Simulation summary

| formula | symmetry | system | functional | remark | formation energy E_f [eV] |
|---|---|---|---|---|---|
| CSi3 | #156 | neutral carbon vacancy (VC), 36-atom host supercell, C-rich regime | DFT (PBEsol) | - | -2.15 |
| manganese(II) selenide | #12 | neutral nitrogen at an interstitial site (N_i), +2% biaxial (11-20) strain, 36-atom supercell, Se-rich conditions | DFT (PBEsol) | - | 1.23 |
| Nb2Se3 | P-1 | neutral Se vacancy (5-fold site), 30-atom cell, Se-rich | DFT (PBE) | - | 3.10 |
| VMoN2 | P-3m1 | neutral N vacancy, 36-atom cell, from the pure elements | DFT (PBE) | - | 2.17 |
| PdS2 | Pbca | neutral Pd-on-S antisite, 24-atom cell, S-rich | DFT-LDA | - | 2.92 |
| zinc-blende aluminium phosphide | #216 | neutral aluminum self-interstitial (Al_i), 54-atom host supercell, Al-rich regime | DFT-LDA | - | 3.35 |
| zinc metasilicate | #44 | neutral zinc antisite on the silicon site (ZnSi) (site 2 of 2), supercell size: 30 atoms, reference: pure elements | DFT (PBEsol) | - | 7.26 |
| Cd2AsP3 | #5 | neutral hydrogen at an interstitial site (H_i), supercell size: 24 atoms, reference: pure elements | PET-MAD-S 1.6 (machine-learned potential) | - | 0.80 |
| CoPtNi | #156 | neutral nickel vacancy (VNi), supercell size: 27 atoms, reference: pure elements | DFT (r2SCAN) | doubtful: it includes the strain energy of another functional's geometry | 1.25 |
| MgSn3O4 | #107 | neutral oxygen vacancy (VO), supercell size: 32 atoms, reference: pure elements | rev-vdW-DF2 | - | 4.53 |
| Al2AsSb | P-4m2 | neutral Al vacancy, 32-atom cell, from the pure elements | DFT (PBEsol) | - | 2.75 |
| CaSc2CO2 | #139 | neutral carbon vacancy (VC), supercell size: 30 atoms, reference: pure elements | SevenNet-l3i5 (machine-learned potential) | - | 1.49 |
| SnC | P63mc | neutral Li interstitial, 48-atom cell, Sn-rich | DFT (r2SCAN) | doubtful | 1.14 |
| hexagonal Ge2Bi2Te5 | #164 | neutral germanium self-interstitial (Ge_i), supercell size: 36 atoms, reference: pure elements | MACE-MPA-0 (machine-learned potential) | doubtful: it includes the strain energy of another functional's geometry | 0.96 |
| MgZn3O4 | #221 | neutral zinc vacancy (VZn), supercell size: 32 atoms, reference: pure elements | DFT (PBEsol) | - | 3.78 |
| GaAlGeO5 | #7 | neutral germanium antisite on the gallium site (GeGa) (6-fold site), supercell size: 32 atoms, reference: pure elements | DFT (PBE) | - | 2.32 |